compound  theory  remark  result
the Σ3 (55-1)/(117)[1-10] asymmetric tilt grain boundary in rock-salt TiN  DFT (PBEsol)  not checked against measurements; a lower structure may exist  grain boundary formation energy 2.086 J m-2
the Σ65 (11 3 0)[001] symmetric tilt grain boundary in bcc W  r2SCAN meta-GGA  this method missed its lab check  GBE 2.742 J m-2; area-normalized excess volume 0.30 Å
Σ35 (513)[11-2] symmetric tilt grain boundary in fcc Ir  RPBE  the same calculation in r2SCAN missed its lab check  grain boundary formation energy 1.489 J m-2
the Σ7 (111) twist grain boundary in diamond-cubic C  DFT (PBEsol)  not checked against measurements  grain boundary formation energy 3.168 J m-2
(301)[010] symmetric tilt grain boundary in θ-CuAl2  DFT (PBEsol)  not checked against measurements; sensitive to the k-points  grain boundary formation energy 0.528 J m-2
Σ7 (111) twist grain boundary in fluorite NiSi2  DFT (PBEsol)  not checked against measurements  grain boundary formation energy 0.806 J m-2
(32-53)-twin boundary in WC-prototype TaN  RPBE  not checked against measurements; a lower structure may exist  grain boundary formation energy 2.850 J m-2
Σ3 (112)[1-10] STGB in fcc Ag  RPBE  the same calculation in r2SCAN missed its lab check; a lower structure may exist; may depend on the cell's size  grain boundary formation energy 0.291 J m-2
symmetric Σ17 (410) tilt boundary about [001] in diamond-structured Si  DFT (PBEsol)  not checked against measurements  grain boundary formation energy 0.564 J m-2
(11-23) symmetric tilt grain boundary about the [1-100] axis in hcp Os  r2SCAN meta-GGA  this method missed its lab check  GBE 2.345 J m-2; area-normalized excess volume 0.31 Å
Σ11(332)[1-10] symmetric tilt GB in fcc Al  RPBE  the same calculation in r2SCAN missed its lab check  grain boundary formation energy 0.412 J m-2
Σ13 (111) twist grain boundary in fcc Cu  DFT (PBEsol)  the same calculation in r2SCAN missed its lab check  grain boundary formation energy 0.427 J m-2
(115) symmetric tilt boundary with tilt axis [1-10] in C11b WSi2  r2SCAN meta-GGA  not checked against measurements  GBE 2.174 J m-2; area-normalized excess volume 0.29 Å
the Σ13 (510)[001] symmetric tilt grain boundary in CsCl-type RhAl  RPBE  not checked against measurements  grain boundary formation energy 1.149 J m-2
CsCl-type NiAl Σ17 (410)[001] STGB  RPBE  not checked against measurements  grain boundary formation energy 1.007 J m-2
Σ5 (001) twist grain boundary in fcc Au  DFT (PBEsol)  the same calculation in r2SCAN missed its lab check  grain boundary formation energy 0.422 J m-2